We ran r2SCAN on r2SCAN+rVV10 geometries on a surface Si atom (bonded to 3 Si, and to C of the adsorbate; 2.0 Å below the adsorbate-free surface's top heavy atom) beside reacted AlMe2(OiPr) (split into C4H10AlClO (with Cl from the slab, with no bond to the surface) and CH3 (on Si)) on Si(111), with one Cl on each top Si atom (coverage 0.87 per nm²) (remark: other products may be lower) and found that its ground-state Bader charge of Si is 1.02 e and its Bader charge on Si in the core-hole state, including the charge of the hole is -0.74 e. When a Si atom (in ClH2Si; bonded to 2 H and Cl, and to O of the surface) of reacted SiH2Cl2 (split into ClH2Si (on O) and Cl (on Al)) on hydroxylated α-Al2O3(1-102), with 4.1 terminal OH and 4.1 bridging OH per nm² (coverage 0.82 per nm²) is calculated with r2SCAN on r2SCAN+rVV10 geometries (remark: other products may be lower), the ground-state Bader charge of Si is 2.84 e, the Bader charge on Si in the core-hole state, including the charge of the hole is 2.25 e and the screening electrons gained by the adsorbate with the core hole (Bader count, which overstates charge transfer) is 0.26. When a surface Si atom (bonded to O and 3 N, and to O of the adsorbate; 2.0 Å below the adsorbate-free surface's top heavy atom) beside intact adsorbed butanal on non-crystalline Si2N2O with 1.7 NH2, 3.4 OH and 3.4 NH terminations per nm² (coverage 0.85 per nm²) is calculated with r2SCAN on r2SCAN+rVV10 geometries (remark: one small patch, and a learned potential made the glass; the surface is metastable, as it has a lower form), the ground-state Bader charge of Si is 3.13 e and the Bader charge on Si in the core-hole state, including the charge of the hole is 3.07 e. We ran DFT-r2SCAN on Si migration by the vacancy mechanism in Mo3Al (space group Pm-3n) (starting from Si on Mo's site and a vacancy of Mo, whose lowest pair has Si moved to Al's site) and found that its q_Bader(Si) at the transition state is -0.67 e, its magnetic moment of Si at the transition state is 0 μB, its defect relaxation volume in the saddle-point configuration is -3.4 Å³, its nearest silicon-molybdenum distance at the transition state is 2.44 angstrom and its nearest silicon-aluminum distance at the transition state is 3.16 angstrom.